Q: What does r2SCAN+rVV10 give for the reaction Nb-O + H2 → Nb-H + H-O of one molecule with one Nb-O bond in Nb2O5 in non-crystalline form (at one 2 Å bond picked as typical, with the attacked Nb bonded to 6 O, and the leaving O to 2 Nb at an angle of 163° to the bond, with the molecule beside it, before it reacts) (remark: a learned potential made the glass)?
A: The separation between the Nb under attack and the departing O is 2.01 Å, the distance of the molecule's attacking hydrogen atom from the attacked niobium atom is 3.67 Å, the distance of the transferred hydrogen from the incoming molecule's attacking hydrogen is 0.74 Å and the internuclear distance r from the migrating H to the leaving-group O is 2.40 Å.